{"formula": "germanium replacing one silicon atom 4.5 Å beneath the tetragonal MoSi₂(110) surface terminated by molybdenum and silicon", "xc": "rev-vdW-DF2", "remark": "this method missed its lab check on pure metals", "substitutional energy of Ge at the Si site (μ_Ge and μ_Si from the pure solids) [eV]": 0.63}
{"formula": "amorphous InGaO_x (In/Ga = 1/5)", "case": "H that isn't a hydroxyl's at an O vacancy holding one H (charge 0; with one electron trapped on metals)", "xc": "r²SCAN", "remark": "not checked against measurements; a learned potential made the glass; such forms are almost never the stable ones; some sites may ionize in a larger cell; some sites aren't minima in HSE06", "isotropic part of the hydrogen-1 hyperfine tensor averaged over 13 sites [MHz]": 49, "lowest isotropic hyperfine constant of ¹H across 13 sites [MHz]": 6, "max. a_iso(¹H) over 13 sites [MHz]": 180, "¹H isotropic HFCC std. dev. (1σ, 13 sites) [MHz]": 51, "isotropic ¹H hyperfine coupling (mean over the 7 sites where it's bonded to 2 Ga) [MHz]": 22, "isotropic ¹H hyperfine coupling (mean over the 4 sites where it's bonded to 1 In and 1 Ga) [MHz]": 81}
{"formula": "amorphous TiO₂ with 4.1 OH per 100 Å² of surface", "case": "reaction Ru(EtCp)2 → Ru(EtCp)* + EtCp* (Ru(EtCp)2 = bis(ethylcyclopentadienyl)ruthenium), 1.46 nm² cell, gas at 10 Pa", "xc": "transition-state theory on optB88-vdW//r2SCAN+rVV10", "remark": "r2SCAN+rVV10 missed its lab check on sticking probabilities; a higher saddle may lie on the way; one patch of a glass that a learned potential made; the saddle covers only part of the step; the saddle may be that of another motion; with estimated vibrations", "log10 of the rate constant from the adsorbed state in s⁻¹ at 250 °C": -17.0}
{"formula": "antipolar orthorhombic (Pbca) HfO2 with Be on 6.25% of the cation sites and compensating vacancies on 3.12% of the O sites", "case": "stress-free, one quasi-random Hf30Be2O62 cell", "xc": "HSE06 on r2SCAN+rVV10 geometries", "remark": "not checked against measurements", "energy difference from the polar Pca2_1 phase, E − E(Pca2_1) [meV per formula unit]": 0.6}